Calculated properties

1. rhombohedral Hf4N3 [R3m]: r²SCAN (remark: doubtful: the average over energy may be far from the value at the Fermi level itself, and can even change the other way) D(E) averaged from about 0.4 eV below to about 0.4 eV above EF 0.412 states/eV per atom
2. rhombohedral Cs3MoO3F3 [R3], Cl incorporated on the O sublattice (Cl_O), 1/9 substitution: PBEsol theoretical widest band gap in the vicinity of the Fermi level 3.048 eV, theoretical E_LUMO − E_HOMO 0.738 eV
3. Cu2O [Pn-3m], (311) surface, 5.1 Å film: HSE06 electron affinity χ 4.1 eV; vs expt.: Cu2O (cuprite, Pn-3m): electron affinity = 3.1 eV (300 K, approximate value)
4. Ba2CuO3 [Immm], Mo substituting for Cu, 1 in 5: LDA D(E) averaged from about 0.4 eV below to about 0.4 eV above EF 0.179 states/eV per atom